Within the study of a defect (r2SCAN, against HSE06's band edges), Pb on Bi's site in Bi12SiO20 in I23 is found to have a dopant formation energy at mid-gap of 0.21 eV. Within the study of a defect (r2SCAN, against HSE06's band edges, with one trapped carrier's self-interaction removed), sodium at the strontium position in Ga2Sr3O6 in #139 is found to have a dopant formation energy at mid-gap of 0.80 eV.